Compound	Space group	System	Theory	Remark	Ionization energy [eV]
(101̄0)-oriented LaNaSe₂ surface	R3̄m	12.5 Å slab	r²SCAN	-	4.85
ordered Hf₀.₅Zr₀.₅SSe	C2/m	two-dimensional (2D) nanosheet, 1-layer-thick film	HSE06+D3(BJ)	-	6.48
(010)-oriented ZnInScSe₃ surface	P2₁/m	7.8 Å slab	TASK	-	5.08
Ba3In2As4	C2/m	(110) surface, 12.5 Å film	r2SCAN+SOC	-	3.75
Zn5S4Se	I-4m2	(100) surface, 3.8 Å film	GGA-PBEsol	-	5.85
ordered PtSe₁.₈Te₀.₂	Cm	two-dimensional (2D) nanosheet, 2-layer	rVV10	doubtful	5.15
GaRhSe₃	P2₁/m	two-dimensional (2D) nanosheet, 2-layer	sX-LDA	-	6.16
CdHg4Te5	I-4m2	(100) surface, 9.2 Å film	GGA-PBEsol	-	4.95
Sb3AsSe6	P21/m	sheet, 1 layer	r2SCAN+D3(BJ)	-	5.20
Na2PdH6	Fm-3m	(111) surface, 8.3 Å film	r2SCAN-L	-	5.85
BaGaSnH	P3m1	(11-20) surface, 4.5 Å film	HSE06	-	3.89
(100)-oriented ordered In₀.₈Ga₀.₂As surface	I4̄m2	6.4 Å slab	r²SCAN	-	5.08
BiSO3F	P21/m	(110) surface, 7.6 Å film	HSE06	-	7.13
ordered Sn₀.₇₅Ge₀.₂₅SSe	Pm	two-dimensional (2D) nanosheet, 2-layer	r2SCAN+D3(BJ)	-	6.23
BeHgZn2S4	R3m	(11-20) surface, 7.5 Å film	vdW-DF2	-	6.31
(010)-oriented magnesium orthogermanate surface	Pbam	18.0 Å slab	LDA	-	6.72
(110)-oriented SnSi₂Ge₃ surface	C2/m	7.9-Å-thick slab passivated with hydrogen	LAK	-	4.68
BaAgSbSe3	P21/m	(010) surface, 10.6 Å film	HISS+SOC	-	4.97
(101̄0)-oriented FeMg₂BaH₈ surface	P3̄m1	7.8 Å slab	HISS	-	5.81
(010)-oriented double perovskite NiMnLa₂O₆ surface	P2₁/c	10.8 Å slab	HSEsol	-	6.49
(001)-oriented ordered Mg₀.₅Hg₀.₅O surface	C2/c	8.0 Å slab	LDA	-	6.07
(101̄1)-oriented tungsten dinitride surface	P6₄22	11.9 Å slab	HISS+SOC	-	5.46
(001)-oriented NbNa₃Se₄ surface	I4̄3m	18.4 Å slab	MS2	-	5.92
(100)-oriented ordered GeS₀.₅Te₀.₅ surface	P2₁/m	5.8 Å slab	LAK	doubtful: the cell's symmetry or starting geometry may have kept it from a lower structure	4.23
BaSn2Te3	C2/c	(100) surface, 14.0 Å film	LDA	-	5.55
(010)-oriented ordered Ga₀.₄Al₀.₆P₀.₆Sb₀.₄ surface	Imm2	10.1 Å slab	r²SCAN	-	4.93
(112̄0)-oriented ordered Mg₀.₄Cd₀.₆S₀.₆Te₀.₄ surface	R3m	6.4 Å slab	HSE06	-	6.04
(100)-oriented Ag₄NaCl₅ surface	I4/mmm	3.9 Å slab	vdW-DF-cx	-	5.84
cadmium germanium nitride	-	(010)-oriented film, about 14 Å thick, orientation given in the ordered crystal's axes, with zinc in place of the outermost cadmium	HSE06	-	6.84
(112̄0)-oriented TaHfSi₂C₄ surface	P3m1	6.5 Å slab	rMS-RPBEl	-	3.68
(100)-oriented Cd₃STe₂ surface	Imm2	11.1 Å slab	HISS+SOC	-	6.08
NaH₂I	P2₁/m	two-dimensional (2D) nanosheet, 2-layer	rev-vdW-DF2	-	5.99